First-principles data

| compound | symmetry | system | theory | remark | result |
|---|---|---|---|---|---|
| HfZr3S6Se2 | P2/m | Ta substituting for Zr (site 3 of 3), 1 in 6 | TASK | doubtful | M_tot per cell 0.989 μ_B; highest spin moment of any atom 0.546 μ_B |
| YRuO3 | Pnma | (001) surface, 7.7 Å film | r2SCAN | doubtful | highest spin moment of any atom 1.800 μ_B |
| rhombohedral Lu2PbCl2 | #166 | two-dimensional structure, 3 layers | vdW-DF-cx | - | DOS within ~0.2 eV of EF 0.202 states/eV per atom |
| SrNi2Ge2 | I4/mmm | (101) surface, 15.3 Å film | rVV10 | doubtful: it includes the strain energy of another functional's geometry | surface energy σ 1.07 J/m^2 |
| MoNi5 | Cmmm | (100) surface, 5.3 Å film | vdW-DF-C09 | doubtful: it includes the strain energy of another functional's geometry | surface energy σ 3.32 J/m^2 |
| tetragonal SrCu2SiS4(100) slab | #121 | 15.3 Å film | r²SCAN+SOC | doubtful: it includes the strain energy of another functional's geometry | surface energy σ 0.45 J/m^2 |
| tetragonal Li4IrO4(110) slab | #87 | 10.1 Å film | r²SCAN+D3(BJ)-ATM | not the ground state | magnetic moment 0.33 μ_B/atom |
| rhombohedral Ni2AgSn4 | #166 | - | PBEsol | without LO-TO splitting | maximum zone-center phonon frequency (no LO-TO splitting) 207 cm^-1 |
| orthorhombic Sc3MnC3(001) slab | #63 | 11.7 Å film | r2SCAN | - | DOS within ~0.2 eV of EF 0.528 states/eV per atom |
| Ta2NbN3 | P63/mmc | - | TM | - | DOS within ~0.4 eV of EF 0.270 states/eV per atom |
| monoclinic LiCrGe2O6(010) slab | #15 | 8.5 Å film | HSE06 | - | VBM depth below vacuum 6.81 eV |
| orthorhombic CdZnSe2(100) slab | #31 | 4.1 Å film | PBEsol | - | surface energy σ 0.28 J/m^2 |